Calculated properties

[PBEsol] orthorhombic AgMo3 in Immm, orthorhombic: DOS within ~0.2 eV of EF = 0.784 states/eV per atom, average band velocity magnitude at EF = 4.015 10⁵ m/s, Voigt–Reuss–Hill shear modulus = 75.64 GPa, E_VRH = 204.6 GPa, ħω_p (directional average) = 5.155 eV, orientation-averaged ρλ product = 8.730 10⁻¹⁶ Ω m²
[r2SCAN] monoclinic NiAg4 in C2/m, monoclinic: DOS within ~0.4 eV of EF = 0.531 states/eV per atom
[PBEsol] CdMg2SeTe2 in C222: mh* (harmonic average over directions) = 0.517 m_0
[LAK] hexagonal AlPdTi in P63/mmc, hexagonal: DOS within ~0.2 eV of EF = 0.727 states/eV per atom